{"formula": "Ti3PtO", "sg": "Pm-3m", "xc": "MS-B86bl", "volume [Å³/atom]": 14}